Q: What does DFT (r2SCAN) give for carbon at an interstitial site next to an aluminum substitutional in diamond cubic Si (charge -1, Cs symmetry, local vibrational mode: the highest of 3)?
A: The harmonic wavenumber is 1097 cm-1, the harmonic wavenumber (64-site cell, one k-point) is 1104 cm-1 and the harmonic wavenumber (¹³C in place of ¹²C at the defect's C) is 1061 cm-1.